First-principles data

Task: estimate the r2SCAN on HSE06 geometries result for the Fe–vacancy complex (Fe_Ga–V_N) in wurtzite GaN [P6_3mc] (charge +2, spin 2, about Cs symmetry, nucleus: Ga with 4 N at 1.93 to 1.96 Å, 3.21 Å from the atom with the most spin, mean of 2 alike) (remark: the isotropic part lacks core polarization; in a test radical the isotropic part was over 25% off the all-electron value).
Answer: A_iso(⁶⁹Ga) 15.6 MHz and dipolar hyperfine coupling T(⁶⁹Ga) (A∥ = A_iso + 2T) 1.47 MHz

Task: estimate the PBEsol on HSE06 geometries result for a N interstitial defect in β-Ga2O3 [C2/m] (charge +2, spin 1/2, about C1 symmetry, nucleus: Ga with 3 O at 1.79 to 1.82 Å and 1 N at 1.98 Å, 1.98 Å from the atom with the most spin) (remark: the isotropic part lacks core polarization).
Answer: A_iso(⁶⁹Ga) -31.9 MHz and dipolar hyperfine coupling T(⁶⁹Ga) (A∥ = A_iso + 2T) -2.05 MHz

Task: estimate the r2SCAN on HSE06 geometries result for Au on Ga's site in InGaZnO4 [P2/m] (Ga and Zn ordered in rows, charge +1, spin 1/2, about Cs symmetry, nucleus: Ga with 5 O at 1.89 to 2.10 Å, 2.1 Å from the atom with the most spin) (remark: the isotropic part lacks core polarization; in a test radical the isotropic part was over 25% off the all-electron value).
Answer: A_iso(⁶⁹Ga) -42.3 MHz and dipolar hyperfine coupling T(⁶⁹Ga) (A∥ = A_iso + 2T) -0.57 MHz

Task: estimate the DD-PBE0 on HSE06 geometries result for a F-on-As substitution in zinc-blende GaAs (charge +1, spin 1/2, about Cs symmetry, nucleus: Ga with 4 As at 2.45 to 2.47 Å, 4.06 Å from the atom with the most spin) (remark: this charge is never the stable one; the isotropic part lacks core polarization).
Answer: A_iso(⁶⁹Ga) 100 MHz and dipolar hyperfine coupling T(⁶⁹Ga) (A∥ = A_iso + 2T) 4.65 MHz